Simulation summary

Calculations on a (100)-oriented Mo4V surface [C2/m, no. 12] (thickness t = 12.6 Å) with DFT-LDA yield a work function Φ of 4.4 eV. Calculations on a (110)-oriented L21 AlCu2Mn surface (thickness t = 6.2 Å) with DFT-LDA yield a work function Φ of 4.7 eV. Calculations on a chlorine-on-sulfur substitution (site 2 of 6) in a sheet of ordered W0.8Mo0.2S1.2Te0.8 (1 in every 18 substituted) with GGA-PBEsol (remark: doubtful) yield a work function Φ of 3.5 eV. With r2SCAN meta-GGA, we obtain for a (110)-oriented Heusler AlNi2V surface (thickness t = 10.1 Å) a work function Φ of 4.6 eV. Calculations on a (110)-oriented Bi2SnZn surface [I-42d, no. 122] (thickness t = 6.9 Å) with SG4 yield a work function Φ of 4.2 eV. With GGA-PBEsol, we obtain for the (100) surface of Nb5V [C2/m] (9.7 Å film) a work function Φ of 3.8 eV. With HSE06 hybrid DFT, we obtain for a (100)-oriented Cu4Ni2Ca surface [I4/mmm, no. 139] (thickness t = 9.3 Å) a work function Φ of 4.0 eV. With HSE06 hybrid DFT, we obtain for a (001)-oriented Al8Ir2V surface [Immm, no. 71] (thickness t = 11.1 Å) a work function Φ of 4.7 eV. With TM, we obtain for a (010)-oriented NiTaP surface [Pnma, no. 62] (thickness t = 7.1 Å) a work function Φ of 4.5 eV. Calculations on a (110)-oriented YB6 surface [Pm-3m, no. 221] (thickness t = 14.4 Å) with HISS yield a work function Φ of 5.4 eV. As measured, YB6 (Pm-3m) has a work function of 2.22 eV (extrapolated to 0 K; increases linearly with temperature, thermionic emission). With HSE12s, we obtain for the (0001) surface of Pt6Ga8Si [R-3] (10.5 Å film) a work function Φ of 4.1 eV. Calculations on a (100)-oriented Ni3Mn surface [I4/mmm, no. 139] (thickness t = 7.0 Å) with BEEF-vdW (remark: not the ground state) yield a work function Φ of 4.8 eV. Calculations on a (111)-oriented Tl3Tb surface [Pm-3m, no. 221] (thickness t = 5.4 Å) with GGA-PBEsol (remark: not the ground state) yield a work function Φ of 3.5 eV. Calculations on a (10-10)-oriented slab of Cu3Ca2 (thickness ≈ 11 Å, Sr substituted for the outermost Ca) with HISS yield a work function Φ of 2.8 eV. Calculations on a (101)-oriented CuAg9 surface [P4/m, no. 83] (thickness t = 10.1 Å) with HSE06 hybrid DFT (remark: doubtful: the cell, or its vacuum, may be too small for this result) yield a work function Φ of 3.9 eV. With r2SCAN meta-GGA, we obtain for the (110) surface of MgHfZn2 [Fm-3m] (4.6 Å film) a work function Φ of 3.9 eV. Calculations on the (100) surface of GdRu4Sn6 [I-42m] (10.2 Å film) with HSE06 hybrid DFT yield a work function Φ of 4.2 eV. Calculations on the (100) surface of Co3AlSi5 [C2/c] (11.4 Å film) with r2SCAN meta-GGA yield a work function Φ of 5.0 eV. Calculations on a (100)-oriented BiMg8 surface [I4/mmm, no. 139] (thickness t = 9.7 Å) with DFT-LDA yield a work function Φ of 3.6 eV. With BLYP, we obtain for a (101)-oriented Al4PtGe surface [P4/mmm, no. 123] (thickness t = 6.9 Å) a work function Φ of 3.3 eV. With GGA-PBEsol, we obtain for a neutral missing iodine atom in a sheet of UNI (24-atom host supercell) (remark: doubtful) a work function Φ of 3.7 eV. With GGA-PBEsol, we obtain for a (001)-oriented slab of AlCu2 (thickness ≈ 11 Å, In substituted for the outermost Al) a work function Φ of 4.3 eV. Calculations on a (110)-oriented ordered Hf0.5Ti1.5CN surface [P4mm, no. 99] (thickness t = 10.9 Å) with HISS yield a work function Φ of 3.1 eV. Calculations on a (100)-oriented Sr2As surface [I4/mmm, no. 139] (thickness t = 11.9 Å) with PBEsol+D3(BJ) yield a work function Φ of 2.5 eV.